First-principles data

At the r²SCAN level, a self-trapped hole in CaSc2O4 [Fd-3m] shows a self-trapping energy EST of 0.47 eV, a height of the level above the top of the valence band of 1.62 eV and a lattice distortion energy of 1.15 eV.